r2SCAN gives FeSi2 in P4/mmm (-1.6% biaxial strain in the (001) plane) a lattice parameter a of 2.637 Å, a unit-cell edge length c of 5.143 Å, a ρ of 5.202 g/cm3, a mean nearest-neighbour distance of 2.333 Å, a shortest Fe–neighbor distance in the first coordination shell of 2.333 Å and a distance from iron to the furthest atom in its first coordination sphere of 2.333 Å. In experiments on unstrained FeSi2 (ferdisilicite, tetragonal, P4/mmm), the density is 5.05 g/cm³ (X-ray density). In experiments on unstrained FeSi2 (α, P4/mmm), a = 2.694 Å.